compound	space group	case	functional	DOS within ~0.4 eV of EF [states/eV per atom]
Ag4Cu3	R-3m, no. 166	neutral silver on the copper site (next to 12 Cu), 28-atom supercell	r²SCAN+SOC	0.262
Hf3VC4	Pm-3m, no. 221	neutral vanadium-site vacancy, 32-atom supercell	r²SCAN	0.249